With PBEsol, we obtain for indium antimonide (InSb) [P4/mmm, No. 123] (at 0.5 GPa) a change in volume of -0.952 %.
With LDA, we obtain for PbMgS2 [R3m, No. 160] (at 6 GPa) a change in volume of -10.68 %.
With PBEsol, we obtain for Na3Ag2 [P4/mmm, No. 123] (at 2 GPa) a change in volume of -8.951 %.
Calculations on La2YTi3O9 [P-3m1, No. 164] (at 2 GPa) with PBE yield a change in volume of -1.070 %.
Calculations on LiInO2 [P4/mmm] (at 5 GPa) with rev-vdW-DF2 yield a change in volume of -3.358 %.
With LDA, we obtain for Pb2Si3C3Sn2 [R3m, No. 160] (at 8 GPa) a change in volume of -8.014 %.
With PBE+D3(BJ), we obtain for cupric oxide (CuO) [P6_3/mmc, No. 194] (at 1 GPa) a change in volume of -2.507 %.
Calculations on Al3PAs2 [P3m1] (at 2 GPa) with PBEsol yield a change in volume of -2.439 %.
With PBEsol, we obtain for Hf2Ti2VN5 [I4/mmm, No. 139] (at 16 GPa) a change in volume of -4.886 %.
Calculations on HfZrBr3Cl3 [P31m, No. 157] (at 1.5 GPa) with PBE+D3(BJ) yield a change in volume of -8.101 %.
Calculations on NaBrF [I4/mmm, No. 139] (at 4.5 GPa) with LDA yield a change in volume of -9.196 %.
Calculations on BaTiO2S [P4/mmm, No. 123] (at 5 GPa) with PBEsol yield a change in volume of -3.686 %.